Simulation summary

GdYBr6 [C2], sheet, 1 layer by PBE+D3(BJ) -> maximum spin magnetic moment on a single atom 6.766 μ_B
CaMnO3 [Pnma], (100) surface, 10.6 Å film by DFT (PBEsol) (remark: not the ground state) -> maximum spin magnetic moment on a single atom 2.252 μ_B
monoclinic FeLi2MnO8V2 [C2/m, no. 12] by r2SCAN meta-GGA -> maximum spin magnetic moment on a single atom 3.949 μ_B
tetragonal Ac2BrClO2 [P4mm, no. 99], point defect S_Cl, 1 in 4 by r2SCAN meta-GGA (remark: doubtful) -> maximum spin magnetic moment on a single atom 0.698 μ_B